When Sc8CuRuRh2 (#139) is calculated with PET-MAD-S 1.6 (machine-learned potential), the shear modulus (Hill average) is 34.47 GPa, the Young's modulus (Hill average) is 89.96 GPa, the elastic constant C11 is 122.2 GPa, the elastic constant C12 is 68.18 GPa, the elastic constant C13 is 54.73 GPa and the elastic constant C33 is 99.97 GPa.

We ran MACE-MPA-0 (machine-learned potential) on ScAlTa2O8 (#65) and found that its shear modulus (Hill average) is 96.76 GPa, its Young's modulus (Hill average) is 248.2 GPa, its Poisson's ratio (Hill average) is 0.283, its longitudinal speed of sound in a polycrystal is 6.847 km/s, its transverse speed of sound in a polycrystal is 3.769 km/s and its elastic Debye temperature is 555.5 K.

We ran PET-OMat-S (machine-learned potential) on In2GeSTe2 (#156) and found that its shear modulus (Hill average) is 15.18 GPa, its Young's modulus (Hill average) is 39.89 GPa, its elastic constant C11 is 70.05 GPa, its elastic constant C12 is 31.97 GPa, its elastic constant C13 is 25.84 GPa and its elastic constant C33 is 36.29 GPa.

We ran PET-OMat-S (machine-learned potential) on InBNAs (#160) and found that its shear modulus (Hill average) is 50.18 GPa, its Young's modulus (Hill average) is 130.5 GPa, its elastic constant C11 is 201.4 GPa, its elastic constant C12 is 63.75 GPa, its elastic constant C13 is 50.12 GPa and its elastic constant C33 is 250.1 GPa.

When Ga3AlP2Sb2 (Cmm2) is calculated with SevenNet-0 (machine-learned potential), the shear modulus (Hill average) is 20.63 GPa, the Young's modulus (Hill average) is 55.15 GPa, the Poisson's ratio (Hill average) is 0.337, the Vickers hardness (empirical estimate) is 3.115 GPa, the longitudinal speed of sound in a polycrystal is 4.303 km/s and the transverse speed of sound in a polycrystal is 2.135 km/s.

We ran PET-OMat-S+D3(BJ) (machine-learned potential) on ZrTiS4Br4 (C2) and found that its shear modulus (Hill average) is 13.14 GPa, its Young's modulus (Hill average) is 33.05 GPa, its highest zone-centre vibration of the computed cell is 544.4 cm⁻¹, its energy of mixing from ZrS2Br2 and TiS2Br2 in the C2/m structure is 6.165 meV/atom and its Poisson's ratio (Hill average) is 0.257.

We ran MACE-MPA-0 (machine-learned potential) on Ge9Si (I-4) and found that its shear modulus (Hill average) is 43.22 GPa, its Young's modulus (Hill average) is 108.8 GPa, its elastic constant C11 is 124.6 GPa, its elastic constant C12 is 46.12 GPa, its elastic constant C13 is 54.82 GPa and its elastic constant C33 is 114.7 GPa.

When Mg2MnHf3Ir6 (#71) is calculated with PET-OMat-S (machine-learned potential), the shear modulus (Hill average) is 61.24 GPa, the Young's modulus (Hill average) is 165.6 GPa, the Poisson's ratio (Hill average) is 0.352, the longitudinal speed of sound in a polycrystal is 4.184 km/s, the transverse speed of sound in a polycrystal is 2.000 km/s and the elastic Debye temperature is 264.7 K.

When MoWIrNi (#69) is calculated with MACE-MPA-0 (machine-learned potential), the shear modulus (Hill average) is 121.2 GPa, the Young's modulus (Hill average) is 319.7 GPa, the highest zone-centre vibration of the computed cell is 195.4 cm⁻¹, the energy of mixing from Mo2IrNi and W2IrNi in the Pmmm structure is 1.172 meV/atom, the Poisson's ratio (Hill average) is 0.318 and the longitudinal speed of sound in a polycrystal is 5.404 km/s.

When SrLa2Se3 (#164) is calculated with PET-OMat-S (machine-learned potential), the shear modulus (Hill average) is 28.28 GPa, the Young's modulus (Hill average) is 72.34 GPa, the elastic constant C11 is 88.88 GPa, the elastic constant C12 is 30.94 GPa, the elastic constant C13 is 42.60 GPa and the elastic constant C33 is 80.77 GPa.

We ran PBEsol on In3BP4 (#38) and found that its shear modulus (Hill average) is 24.59 GPa, its Young's modulus (Hill average) is 66.48 GPa, its Poisson's ratio (Hill average) is 0.352, its Vickers hardness (empirical estimate) is 3.713 GPa, its longitudinal speed of sound in a polycrystal is 4.822 km/s and its transverse speed of sound in a polycrystal is 2.306 km/s.

When Sr6ZrO8 (#225) is calculated with PET-OMAD-S (machine-learned potential), the shear modulus (Hill average) is 54.99 GPa, the Young's modulus (Hill average) is 137.4 GPa, the elastic constant C11 is 169.3 GPa, the elastic constant C12 is 52.30 GPa, the elastic constant C44 is 52.75 GPa and the Poisson's ratio (Hill average) is 0.249.